Hf6HgBi2 (P-62m)
functional: r2SCAN
formation enthalpy: -0.1 eV/atom

Cs5CuBi2 (R-3m), neutral Bi vacancy, 32-atom cell
functional: HSE06
calculated maximum gap around the Fermi energy: 0.529 eV
calculated gap between the highest occupied and lowest unoccupied levels: 0.354 eV
net spin magnetic moment per cell: 1 μ_B
largest atomic spin magnetic moment: 0.055 μ_B

tetragonal Ag1 Ba4 In1 (#123)
functional: PBEsol
elastic modulus C33: 20.59 GPa
elastic modulus C44: 9.07 GPa
Poisson's ratio ν_H in the Hill approximation: 0.250
aggregate compressional wave velocity V_P: 2.380 km s⁻¹
polycrystalline shear wave velocity: 1.374 km s⁻¹
elastic Debye temperature θ_D: 130.1 K

monoclinic As4 Ga4 In1 N1 (#8), neutral antisite gallium on the arsenic sublattice (Ga_As) (site 2 of 4), 30-atom cell
functional: r2SCAN+D3(BJ)
calculated gap between the highest occupied and lowest unoccupied levels: 0.180 eV

orthorhombic Al6 Co5 Fe1 (#65), (0 1 0) face, 18.0 Å film
functional: HSE06
work function: 4.6 eV

ScZrIrAg (F-43m), neutral Ag-on-Zr antisite, 32-atom cell
functional: mBEEF
electronic density of states near the Fermi level (within about 0.4 eV): 0.634 states/eV per atom

Co1 Rh1, (110) slab, about 9 Å thick ({100} on the underlying cubic axes), with Ni for the outermost Co
functional: r2SCAN
remark: doubtful
work function: 4.7 eV

hexagonal C1 N4 Ta5 (#187), phosphorus atom occupying a nitrogen lattice site (P_N) (site 2 of 2), 1 in 16
functional: PBEsol
electronic density of states near the Fermi level (within about 0.4 eV): 0.308 states/eV per atom